First-principles data

According to HSE06 ΔSCF on r2SCAN+rVV10 geometries, a surface Al atom (bonded to 4 O, and to Br of the adsorbate; 1.4 Å below the adsorbate-free surface's top heavy atom) beside reacted SiBr4 (split into Br3HOSi (with OH from the slab, with no bond to the surface) and Br (on Al)) on OH-terminated amorphous Al<sub>2</sub>O<sub>3</sub> (7.2 OH nm⁻²) (0.90 nm⁻² coverage) (remark: its lab check passed, but had no case like this; one small patch, and a learned potential made the glass; the surface is metastable, as it has a lower form; other products may be lower) has an E<sub>B</sub>(Al 2p3/2) − E<sub>B</sub>(substrate Al 2p3/2) of 0.55 eV.